InGaV2O8 (P2) / r²SCAN / harmonic average of the effective mass of holes over crystal directions: 1.199 m₀ / enthalpy of mixing ΔH$_{mix}$ from the P2/c end members InVO$_{4}$ and GaVO$_{4}$: 15.60 meV per atom
ordered Cd$_{0.75}$Zn$_{0.25}$S$_{0.75}$Se$_{0.25}$ (Pmm2) / GLLB-SC / harmonic average of the effective mass of holes over crystal directions: 0.370 m₀
CuAlSeTe (Cc) / WC / harmonic average of the effective mass of holes over crystal directions: 0.296 m₀
KPbBr$_{3}$ (Cmcm) / PBEsol / harmonic average of the effective mass of holes over crystal directions: 0.707 m₀ / Voigt–Reuss–Hill shear modulus: 6.52 GPa / VRH-averaged elastic modulus E: 17.55 GPa / Hill-averaged Poisson ratio: 0.346 / aggregate compressional wave velocity V$_{P}$: 2.411 km s⁻¹ / v$_{t}$ (polycrystal): 1.171 km s⁻¹
CaSb$_{2}$F$_{12}$ (C2), two-dimensional (2D) nanosheet, number of layers: 1 / LDA / harmonic average of the effective mass of holes over crystal directions: 5.015 m₀
Li2CdSiTe4 (I-42m) / LDA (remark: doubtful) / harmonic average of the effective mass of holes over crystal directions: 0.349 m₀
ordered Sr$_{0.5}$Ca$_{0.5}$TaNO$_{2}$ (Pm) / LAK (remark: doubtful) / harmonic average of the effective mass of holes over crystal directions: 0.849 m₀
Rb$_{2}$CaZn$_{2}$Se$_{3}$S (Cm) / HSE06 (remark: doubtful) / harmonic average of the effective mass of holes over crystal directions: 0.797 m₀
ordered ZnSi$_{0.25}$Ge$_{0.75}$O$_{3}$ (R3) / PBEsol / harmonic average of the effective mass of holes over crystal directions: 2.374 m₀ / Voigt–Reuss–Hill shear modulus: 113.3 GPa / VRH-averaged elastic modulus E: 289.7 GPa / highest Γ-point phonon frequency of the simulation cell: 746.2 cm^-1 / enthalpy of mixing ΔH$_{mix}$ from the R3c end members ZnGeO$_{3}$ and ZnSiO$_{3}$: 5.784 meV per atom / Hill-averaged Poisson ratio: 0.279
zinc-blende CdTe / BLYP / harmonic average of the effective mass of holes over crystal directions: 0.095 m₀ / highest Γ-point phonon frequency of the simulation cell: 125.2 cm^-1; vs measured: hole mass 0.66 m_e (zincblende)
Al$_{2}$Ga$_{3}$N$_{3}$As$_{2}$ (C2) / PBEsol (remark: doubtful) / harmonic average of the effective mass of holes over crystal directions: 1.279 m₀
ordered Sn$_{0.5}$Ge$_{0.5}$S$_{0.5}$Te$_{0.5}$ (Pm), two-dimensional (2D) nanosheet, 2-layer / rVV10 (remark: doubtful: the gap is so narrow that the bands may be inverted) / harmonic average of the effective mass of holes over crystal directions: 0.228 m₀
ZrTi$_{2}$Sn$_{2}$S$_{10}$ (C2/m) / SOGGA / harmonic average of the effective mass of holes over crystal directions: 0.941 m₀
HgAl2SnO6 (R-3) / PBEsol / harmonic average of the effective mass of holes over crystal directions: 2.310 m₀ / C$_{11}$: 288.2 GPa / C$_{12}$: 93.82 GPa / C$_{13}$: 52.75 GPa / C$_{33}$: 179.5 GPa / C$_{44}$: -1.71 GPa
MgTl$_{2}$SiTe$_{3}$Se (Cm) / r²SCAN / harmonic average of the effective mass of holes over crystal directions: 0.554 m₀ / Voigt–Reuss–Hill shear modulus: 12.04 GPa / VRH-averaged elastic modulus E: 30.47 GPa / enthalpy of mixing ΔH$_{mix}$ from the I$\bar{4}$2m end members MgTl$_{2}$SiTe$_{4}$ and MgTl$_{2}$SiSe$_{4}$: 4.361 meV per atom / Hill-averaged Poisson ratio: 0.265 / aggregate compressional wave velocity V$_{P}$: 2.485 km s⁻¹
RhTeBr (C2/m), two-dimensional (2D) nanosheet, 2-layer / rVV10 / harmonic average of the effective mass of holes over crystal directions: 1.270 m₀